Simulation summary

With DFT-LDA, we obtain for HfO2, polar orthorhombic phase (Pca21) (biaxial strain 0% in the (101) film plane, domain-wall-free switching along the path that swaps polar and spacer layers) (remark: not checked against measurements) a polarization reversal barrier of 99.7 meV per formula unit and a Psp (half the switching charge along c) of 56.8 μC/cm².

Calculations on polar orthorhombic (Pca21) ZrO2 with Ba on 3.12% of the cation sites and compensating vacancies on 1.56% of the O sites ((001) film at +3% biaxial strain, one quasi-random Zr31BaO63 cell, uniform polarization reversal with the polar and spacer layers swapping roles) with r²SCAN+rVV10 (remark: not checked against measurements; the path passes a structure below both polar states) yield a polarization reversal barrier of 14.4 meV per formula unit.